Simulation summary

monoclinic Au2Ag2Nb in Cm / optB88-vdW (remark: doubtful: it includes the strain energy of another functional's geometry) / energy of mixing from NbAu4 and NbAg4 in the I4/m structure: -55.69 meV/atom